Simulation summary

With DFT-r2SCAN, we obtain for a Ga atom (with a share of the trapped electrons; neighbours O at 1.91, 1.92 and 1.96 Å; nearest metal Zn at 2.49 Å; 1.54 Å from the defect) at an O vacancy with one H 2.9 Å away (charge -1; as H on metal; the missing O was bonded to 1 Ga and 2 Zn; the metals nearest to the vacant site are Ga at 1.5 Å, Zn at 1.7 Å, Zn at 1.8 Å, Zn at 2.7 Å and Ga at 3.3 Å) in amorphous oxide with a metal composition of In:Ga:Zn = 1:3:6 (remark: such values missed their lab check; a learned potential made the glass; metals trap two of the electrons, and in HSE06 such forms are almost never as stable as charge +1) a ⁷¹Ga NMR quadrupolar coupling parameter C_Q of -22.8 MHz and an asymmetry ηQ of the quadrupole coupling tensor of 0.39.

With HSE06 on r2SCAN geometries, we obtain for a Ga atom (with a share of the trapped electrons; neighbours O at 1.85, 1.86 and 1.90 Å; nearest metal Ga at 2.39 Å; 3.2 Å from the defect) at interstitial H (charge -1; as a hydroxyl; nearest metals Ga at 2.5 Å, Ga at 2.5 Å, Ga at 2.5 Å, Zn at 2.6 Å and Ga at 3.2 Å) in amorphous Ga-Zn-O with Ga:Zn = 5:1 (remark: such values missed their lab check; a learned potential made the glass; metals trap two of the electrons) a ⁷¹Ga NMR quadrupolar coupling parameter C_Q of -23.1 MHz and an asymmetry ηQ of the quadrupole coupling tensor of 0.70.

Calculations on a Ga atom (bonded to 6 O at 1.85 to 2.13 Å) in amorphous In-Ga-O with In:Ga = 2:1 (no defects, quench #3) with DFT-r2SCAN (remark: such values missed their lab check; a learned potential made the glass) yield a ⁷¹Ga NMR quadrupolar coupling parameter C_Q of -13.0 MHz and an asymmetry ηQ of the quadrupole coupling tensor of 0.89.

Calculations on a Ga atom (bonded to 5 O; 3.74 Å from the defect) at interstitial H (charge -1; as H on metal; nearest metals Ga at 1.6 Å, Ga at 2.7 Å, Zn at 2.7 Å, Zn at 3.0 Å and Zn at 3.3 Å) in amorphous oxide with a metal composition of In:Ga:Zn = 1:2:1 with HSE06 on r2SCAN geometries (remark: such values missed their lab check; a learned potential made the glass; usually not the lowest form at this charge) yield a ⁷¹Ga NMR quadrupolar coupling parameter C_Q of 18.2 MHz.

Calculations on a Ga atom (bonded to 4 O at 1.81 to 1.90 Å) in amorphous Ga-Zn-O with Ga:Zn = 1:1 (no defects, quench #7) with HSE06 on r2SCAN geometries (remark: such values missed their lab check; a learned potential made the glass) yield a ⁷¹Ga NMR quadrupolar coupling parameter C_Q of 22.8 MHz.

With HSE06 on r2SCAN geometries, we obtain for a Ga atom (bonded to 4 O; 2.10 Å from the defect) at an O vacancy (charge +2; the missing O was bonded to 1 In, 2 Ga and 1 Zn; nearest metals Ga at 2.1 Å, Ga at 2.3 Å, In at 2.7 Å, Ga at 3.0 Å and Zn at 3.0 Å) in amorphous oxide with a metal composition of In:Ga:Zn = 2:1:1 (remark: such values missed their lab check; a learned potential made the glass; includes a lasting rearrangement of the glass) a ⁷¹Ga NMR quadrupolar coupling parameter C_Q of 16.6 MHz.

Calculations on a Ga atom (bonded to 5 O; 3.05 Å from the defect) at interstitial H (charge -1; as H on metal; nearest metals Zn at 1.6 Å, Ga at 1.9 Å, Ga at 2.9 Å, Ga at 2.9 Å and Ga at 3.0 Å) in amorphous Ga-Zn oxide (Ga:Zn = 2:1) with HSE06 on r2SCAN geometries (remark: such values missed their lab check; a learned potential made the glass; usually not the lowest form at this charge) yield a ⁷¹Ga NMR quadrupolar coupling parameter C_Q of -5.6 MHz.

With DFT-r2SCAN, we obtain for a Ga atom (with a share of the trapped electrons; neighbours O at 1.87, 1.88 and 1.91 Å; nearest metal Ga at 2.38 Å; 4.16 Å from the defect) at interstitial H (charge -1; as a hydroxyl; nearest metals Ga at 2.6 Å, Ga at 2.6 Å, Ga at 2.8 Å, Ga at 2.8 Å and In at 3.0 Å) in amorphous In-Ga-O with In:Ga = 1:5 (remark: such values missed their lab check; a learned potential made the glass; the structure isn't a minimum in HSE06; metals trap two of the electrons, and in HSE06 such forms are almost never as stable as charge +1; includes a lasting rearrangement of the glass; the sign means little, as η is near 1) a ⁷¹Ga NMR quadrupolar coupling parameter C_Q of -17.3 MHz and an asymmetry ηQ of the quadrupole coupling tensor of 0.91.